Calculated properties

[HSE06] an N dangling bond (backed by three Ga) with S in place of the N near the interface of SiO2 on the polar faces of Al0.25Ga0.75N, 1.1 Å into the Al0.25Ga0.75N from interface 2, the N face, (000-1), of Al0.25Ga0.75N against SiO2 (remark: one site in one model): net spin moment (charge state 0) = 0.00 μB, length of the S atom's shortest bond, to Ga (charge state 0) = 2.220 Å, intrinsic atomic orbital (IAO) charge of the S atom (charge state 0) = -0.12 e
[HSE06-D3(BJ) on r²SCAN+rVV10 geometries] one Se atom on free-standing graphene with a single C vacancy whose 3 rim atoms are replaced by N, where it comes down on the surface: net spin moment = 1 μB
[HSE06] O vacancy–Y complex (2 Y in place of 2 neighbouring Hf) near the interface between monoclinic HfO2(001) and amorphous SiO2, d = 0.2 Å from interface 1 into m-HfO2 (remark: one site in one model; the defect moves or rebonds away from this site): net spin moment (charge state 0) = 0.00 μB
[HSE06-D3(BJ) on r²SCAN+rVV10 geometries] one C atom on free-standing graphene with a divacancy whose 4 rim atoms are replaced by N and O in turn, where it comes down on the surface: net spin moment = 2 μB
[HSE06] an O vacancy with added NH near the interface of orthorhombic Hf0.5Zr0.5O2(100) on amorphous Al2O3, 0.0 Å into the amorphous Al2O3 from interface 1 (remark: one site in one model): net spin moment (charge state 0) = 0.00 μB
[HSE06] Al-site Si near the a-Al2O3/a-SiO2 interface, at a depth of 1.0 Å in amorphous Al2O3 from interface 2, 4-fold coordinated by O (remark: one site in one model): net spin moment (charge state +1) = 0.00 μB, length of the Si atom's shortest bond, to O (charge state +1) = 1.582 Å, intrinsic atomic orbital (IAO) charge of the Si atom (charge state +1) = 1.80 e
[HSE06] oxygen vacancy near the SiO2/Si(110) interface, at a depth of 2.4 Å in amorphous SiO2 from interface 1, 2-fold coordinated by Si (remark: one site in one model): net spin moment (charge state +1) = 1 μB, shortest distance across the vacancy, Si-Si (charge state +1) = 3.96 Å, largest Hirshfeld spin of one atom, on Si (charge state +1) = 0.68 μB
[HSE06] P at the C site with added H near the interface between SiO2 and 4H-SiC(11-20), interface 1, depth 2.1 Å on the 4H-SiC side (remark: one site in one model): net spin moment (charge state +2) = 0.00 μB